Computed values

Within r²SCAN, NaCoNi2O6 in C2/m is found to have a lattice parameter a of 4.813 Å, a lattice parameter b of 8.337 Å, a cell length c of 5.820 Å, a density ρ of 4.373 g/cm³, an average nearest-neighbor distance of 1.921 Å and a lattice angle β of the conventional cell of 106.2 °.
Within HSE, P substituting for O (3-fold site) in Mg3V2O8 in R-3m (1 in 32) is found to have a lattice parameter a of 6.059 Å, a cell length c of 13.77 Å, a mean shortest interatomic distance from the doping site of 2.138 Å and a volumetric strain based on volume per atom of 2.454 %.
Within r²SCAN, Mn substituting for Sb in Sc3Sb2Te in C2/m (1 in 10) is found to have a lattice parameter a of 7.174 Å, a lattice parameter b of 12.45 Å, a cell length c of 4.146 Å, a ⟨d⟩ from the doped site to its 6 NNs of 2.511 Å and a volumetric strain based on volume per atom of -0.951 %.
Within r²SCAN, Sn substituting for B (5-fold site) in MgB4 in Pnma (1 in 32) is found to have a lattice parameter a of 5.558 Å, a lattice parameter b of 4.521 Å, a cell length c of 7.534 Å, a ⟨d⟩ from the doped site to its 5 NNs of 2.300 Å and a volumetric strain based on volume per atom of 6.526 %.
Within HSE, the point defect Cl_Se (site 1 of 2) in beryllium zinc selenide BeZnSe2 in #33 (1 in 16) is found to have a lattice parameter a of 6.525 Å, a lattice parameter b of 7.725 Å, a cell length c of 6.325 Å, a ⟨d⟩ from the doped site to its 4 NNs of 2.458 Å and a volumetric strain based on volume per atom of 0.238 %.
the indium iron fluoride InFeF3 in #221 was studied in GGA-PBEsol, where its lattice parameter a equals 4.133 Å.
Within r²SCAN, In2GaBP4 in Pm is found to have a lattice parameter a of 6.675 Å, a lattice parameter b of 3.863 Å and a cell length c of 6.776 Å.
Within r²SCAN, the point defect Mn_Cu in chalcopyrite CuGaTe2 (1 in 8) is found to have a lattice parameter a of 6.072 Å, a cell length c of 12.09 Å, a ⟨d⟩ from the doped site to its 4 NNs of 2.677 Å and a volumetric strain based on volume per atom of 1.873 %.
Ru substituting for Ir (4-fold site) in Sr2MgIr3Sb4 in C222 (1 in 9) was studied in r²SCAN, where its lattice parameter a equals 6.513 Å, its lattice parameter b equals 6.519 Å, its cell length c equals 10.91 Å, its ⟨d⟩ from the doped site to its 4 NNs equals 2.745 Å and its volumetric strain based on volume per atom equals 0.143 %.
HfMnInS3 in Cmcm was studied in r²SCAN (remark: not the ground state), where its lattice parameter a equals 3.693 Å, its lattice parameter b equals 13.85 Å and its cell length c equals 9.984 Å.
Within HSE, the point defect Nb_Si in wurtzite-stannite Cu2CdSiS4 (1 in 4) is found to have a lattice parameter a of 7.716 Å, a lattice parameter b of 6.541 Å, a cell length c of 6.308 Å, a ⟨d⟩ from the doped site to its 4 NNs of 2.336 Å and a volumetric strain based on volume per atom of 2.105 %.
the hafnium tantalum niobium nitride Hf2TaNb3N6 in #156 was studied in r²SCAN, where its lattice parameter a equals 3.019 Å and its cell length c equals 16.63 Å.